Compound	Case	Theory	Remark	Result
low-cristobalite SiO2(101) with 4.9 single silanol groups per square nanometre	reaction O-Co(iPr-amd)* + NH3 → O-Co(NH2)* + HiPr-amd (co-reactant's ligand exchange; following O-H* + Co(iPr-amd)2 → O-Co(iPr-amd)* + HiPr-amd; the grafted Co is bonded to one O and one OH of the surface; iPr-amd = N,N'-diisopropylacetamidinato), 1.63 nm² slab cell	r2SCAN+rVV10	this method missed its lab check on barriers; a barrierless path may exist; the reference surface isn't in its lowest form; the reference surface relaxed to a lower form	E_a from the adsorbed state 0.70 eV; saddle-point energy relative to the separated reactants -0.31 eV; reverse activation energy from the adsorbed products 0.25 eV; effective energy barrier including the desorption step (largest climb from any state to any later state) 2.13 eV
Ti substituting for W at the coincidence interface of tetragonal WSi2(110) with Ti-terminated TiN(111)	areal solute density 1/0.71 nm⁻², commensurate 4:9 surface cells, θ = 0.2°, ε(TiN) = 1.2%, 0.4%	r2SCAN meta-GGA	not checked against measurements; an idealized interface, with no sites tried inside the TiN; the conductor would break within itself first	energy change on moving a substitutional solute atom from bulk WSi2 to the TiN fracture surface 1.98 eV
SiBr3CH3/ZrSi2(021) (c < a < b setting, Si-terminated)	-	optB88-vdW//rev-vdW-DF2	the same calculation in rev-vdW-DF2 missed its lab check	adsorption energy, with more negative values meaning stronger binding -0.62 eV; E_f (vs. CH4(g), SiH4(g), HBr(g), H2(g)) -2.94 eV
Si(111) surface with every top-layer atom capped by a single Cl	one impact of a neutral 25 eV Ar atom, normal incidence, impact parameter 1.72 Å to Cl (2.1 Å above the top) and 1.72 Å to Si (at the top), slab at 0 K, depths below the host's highest atom, negative above it	r2SCAN molecular dynamics	one trajectory, not a mean	projectile depth at 1.2 fs -5.33 angstrom; projectile depth at 7.1 fs -4.68 angstrom; projectile depth at 13 fs -4.03 angstrom; projectile depth at 19.1 fs -3.39 angstrom; projectile depth at 25.7 fs -2.75 angstrom; projectile depth at 32.9 fs -2.12 angstrom